Computed values

Task: estimate the hybrid DFT (HSE06) result for the indium-sulfur pair (In$_{\mathrm{Si}}$–S$_{\mathrm{Si}}$) in diamond cubic silicon (Fd-3m) (charge 0, spin 1/2, about C3v symmetry, nucleus: Si with 4 Si at 2.36 Å, 4.49 Å from the atom with the most spin, mean of 3 alike) (remark: probably depends on the cell's size; the isotropic part lacks core polarization).
Answer: isotropic ²⁹Si hyperfine parameter A$_{iso}$ -7.71 MHz and silicon-29 dipolar hyperfine coupling constant (A∥ − A$_{iso}$)/2 0.05 MHz

Q: What does DD-PBE0 on HSE06 geometries give for a complex of phosphorus substituting for carbon and vanadium substituting for silicon in 4H-silicon carbide (4H polytype, charge 0, spin 1, on the quasi-cubic site of C and the quasi-cubic site of Si, about C3v symmetry, nucleus: Si with 4 C at 1.84 to 1.90 Å, 3.17 Å from the atom with the most spin, mean of 6 alike) (remark: the isotropic part lacks core polarization)?
A: The isotropic ²⁹Si hyperfine parameter A$_{iso}$ is -6.60 MHz and the silicon-29 dipolar hyperfine coupling constant (A∥ − A$_{iso}$)/2 is -0.57 MHz.